DFT results

Crystal  Space group  System  Theory  Remark  Density of states within about 0.4 eV of the Fermi level [states/eV per atom]
In5Zn  Pmma  on the lattice of Mg5Zn  DFT-HSE06  -  0.406
ordered Zr₀.₂₅Ti₀.₇₅Se₃  Cm  -  rev-vdW-DF2  -  0.238
Mo₂VSi₃C₆  P3m1  -  DFT (LDA)  doubtful: the average over energy may be far from the value at the Fermi level itself, and can even change the other way  0.457
ZrNbMo2Cr4C4  I4mm  at 5 GPa  r2SCAN+SOC  -  0.589